First-principles data

- reaction Ru(chd)(CO)3* → Ru(cyclo[CH2CHCHCHCHCH])(CO)3* + H* on Ru(10-15), chd: 1,3-cyclohexadiene: optB88-vdW//rev-vdW-DF2 (remark: this method puts whole depositions too far uphill) ΔE of reaction with adsorbates at infinite separation -1.18 eV
- CH3CH2I* → CH2CH2I* + H* on Mo(110): RPBE//rev-vdW-DF2 (remark: not checked against measurements) ΔE of reaction with adsorbates at infinite separation 0.40 eV